First-principles data

YPdAl5 intermetallic (#123)
functional: rVV10
C33: 177.8 GPa
C44: 54.55 GPa
Poisson's ratio from the Hill-averaged bulk and shear moduli: 0.228
isotropic aggregate V_P: 6.252 km/s
aggregate shear-wave velocity V_S: 3.712 km/s
elastic-constant Debye temperature T_D: 461.6 K

TiPt2Al5 intermetallic (#139)
functional: PBEsol
density of electronic states g(E) within roughly 0.2 eV on either side of the Fermi level: 0.307 states/eV per atom
Hill shear modulus: 74.04 GPa
VRH Young's modulus: 187.9 GPa
C11: 220.2 GPa
C12: 75.71 GPa
C13: 98.37 GPa

CH6BF4N3 (#160), at 1 GPa
functional: LDA
hole effective mass (harmonic mean over directions): 3.278 m0

Nb2Mn3Au intermetallic (#194)
functional: PBEsol
density of electronic states g(E) within roughly 0.4 eV on either side of the Fermi level: 1.010 states/eV per atom
Hill shear modulus: 105.1 GPa
VRH Young's modulus: 276.2 GPa
C11: 400.5 GPa
C12: 162.9 GPa
C13: 177.4 GPa

Cd4S2SeTe (#156)
functional: PBEsol
volume per atom: 27.6 A^3/atom

Fe4CoCu3B4 (Amm2)
functional: PET-OMat-S (machine-learned potential)
bulk modulus K: 198 GPa

Hf8NiPd intermetallic (#123), +2% uniaxial strain along [110]
functional: r2SCAN
unit cell dimension a: 3.200 Å
c lattice constant: 19.68 Å
ρ: 13.13 g/cm³
mean nearest-neighbour distance: 2.902 Å
shortest Hf–X distance (X in the first shell): 2.738 Å
longest Hf bond length in the first coordination shell: 3.539 Å

SrZrPI (R3m)
functional: PBEsol
ΔE_f: -1.15 eV per atom